Calculated properties

Al3Nb (I4/mmm), interstitial O next to a vacancy of Al, vacancy on the 4d Al site, D022 structure | RPBE (remark: not checked against measurements) | formation energy relative to that of O's most stable site (extreme Al-rich limit, where a native defect costs no energy) 3.49 eV | formation energy relative to that of O's most stable site (extreme Nb-rich limit, where a native defect costs no energy) 0.69 eV | formation energy relative to that of O's most stable site (chemical potentials midway between their two extremes) 1.58 eV
Al3V (vanadium trialuminide) (I4/mmm), O_{i}-v_{Al} associate, vacancy on the 4d Al site of the D0₂₂ structure | PBEsol (remark: not checked against measurements; it's magnetic in only some functionals) | formation energy relative to that of O's most stable site (extreme Al-rich limit, where a native defect costs no energy) 3.11 eV | formation energy relative to that of O's most stable site (extreme V-rich limit, where a native defect costs no energy) 0.72 eV | formation energy relative to that of O's most stable site (chemical potentials midway between their two extremes) 1.61 eV